We ran HSE06 on the Mg_Si defect in beta-silicon nitride (space group P63/m, no. 176) (charge 0, spin 1, about Cs symmetry, nucleus: Si with 4 N at 1.72 to 1.74 Å, 1.74 Å from the atom with the most spin) (remark: the isotropic part lacks core polarization) and found that its isotropic ²⁹Si hyperfine coupling a is 14.3 MHz and its axial ²⁹Si hyperfine coupling b (A∥ = a + 2b) is -0.17 MHz. We ran DD-r2SCAN on the Zn_Si defect in diamond cubic silicon (charge-state-specific ground-state geometry) (remark: the spin is unsure) and found that its relaxation volume (charge 0) is 2.5 Å³, its slope of the formation energy with tensile biaxial strain in the (001) plane (charge 0) is -20 meV/%, its slope of the formation energy with tensile strain under uniaxial stress along [110] (charge 0, minimum over orientations) is -37 meV/% and its slope of the formation energy with tensile strain under uniaxial stress along [110] (charge 0, maximum over orientations) is 19 meV/%.